Computed values

- a-SiO2, surface OH number density = 4.1 per nm², etch step (*O)3Si(OH) + HF(g) + HF(g) → (*O)2SiF(OH) + *OH + HF(g) (HF breaking the Si-O back bond, with a second HF as the proton's relay), 1.45 nm² cell, Si site starting with 1.60, 1.63, 1.64 and 1.64 Å bonds to O: transition-state theory on RPBE//r2SCAN+rVV10 (remark: r2SCAN+rVV10 missed its lab check on barriers; one patch of a glass that a learned potential made; one site of one small amorphous model; the surface is metastable, as it has a lower form) log10 of the rate constant of crossing the barrier in s⁻¹ (from the adsorbed state, 25 °C) -9.6, log10 of the rate constant of crossing the barrier in s⁻¹ (from the adsorbed state, 250 °C) -0.3, log10 of the rate constant of crossing the barrier in s⁻¹ (from the adsorbed state, 600 °C) 4.6